First-principles data

At the r2SCAN+rVV10 level, Re4 S5 Se3 (No. 6) (remark: doubtful: it includes the strain energy of another functional's geometry) shows an energy of formation of -0.41 eV/atom.

According to PET-OMat-S (machine-learned potential), an atomically thin sheet of Pb1 Se2 Sn1 Te1 (remark: doubtful: it includes the strain energy of another functional's geometry) has an energy of formation of -0.28 eV/atom.